LAK on r²SCAN geometries predicts that an O atom (bonded to 3 In and 1 Zn; to 3 In without the defect; 3.49 Å from the defect) at an O vacancy holding one H (charge -1; as H on metal; the missing O was bonded to 2 In and 1 Ga; nearest metals Ga at 2.0 Å, In at 2.6 Å, In at 2.9 Å, Ga at 2.9 Å and Zn at 3.3 Å) in reduced-density amorphous InGaZnO4 (ρ = 5.53 g cm⁻³) (remark: such values missed their lab check; a learned potential made the glass; metals trap two of the electrons, and in HSE06 such forms are almost never as stable as charge +1) has a ¹⁷O C_Q of 2.58 MHz.